Simulation summary

[r2SCAN meta-GGA] PdPtBe4 [P4/mmm]: magnetic moment per atom = 0.00 μB/atom
[r2SCAN meta-GGA] LiPd2Be15 [P-6m2]: mean linear thermal expansion coefficient at 300 K within the full quasi-harmonic approximation (r2SCAN) = 11.9 10⁻⁶/K, absolute ratio of negative- to positive-Grüneisen mode contributions to thermal expansion at 300 K, calculated with r²SCAN = 0.00 %